1. In-for-Ni substitution in amorphous Ni55W45, mean of the per-site values: PBEsol on r²SCAN geometries (remark: not checked against measurements; a learned potential made the glass; only 1 site gave a value; sites were chosen for an easy hop of the host's atom) binding energy with an adjacent nickel vacancy, positive when binding is favorable -0.45 eV
2. AlAs, S diffusing interstitially, path: the lowest for long-range travel, charge 0: r2SCAN meta-GGA (remark: not checked against measurements) minimum eigenvalue of ΔP_ij = P_ij(saddle) − ⟨P_ij(ground state)⟩, averaged over orientations, P being the elastic dipole tensor (positive for expansion) -5.0 eV, second-largest eigenvalue of the migration dipole tensor P_sad − ⟨P_gs⟩, ground state averaged over its orientations, positive sign for dilation 4.1 eV, highest principal value of the activation elastic dipole tensor (saddle point minus orientation-averaged ground state, positive for expansion) 5.0 eV
3. Co interstitial in hydrogenated amorphous silicon carbonitride (a-SiCN:H, 21 at.% H), q = +2 e, Fermi level in mid-gap, arithmetic mean over the global-minimum sites of the cells: DD-PBE0 on r²SCAN geometries (remark: not checked against measurements; the glass is a bond-switching model; the guest binds to a flaw of the glass in some cells; the glass settled further in some cells) solution energy relative to a free Co atom -1.52 eV
4. clean monoclinic WO3(001), ordered monolayer of the phosphonic acid C11H26NO3P (R-PO(OH)2 → RPO3H* + H*, R = 11-aminoundecyl, H* on a surface anion), Γ = 3.69 molecules nm⁻², 2/cell: r²SCAN+rVV10 on rev-vdW-DF2 geometries (remark: not checked against measurements; protons moved, so the layer isn't quite the equation's product) SAM formation energy per molecule vs the unfunctionalized surface and gas-phase precursor (negative if exothermic) -2.98 eV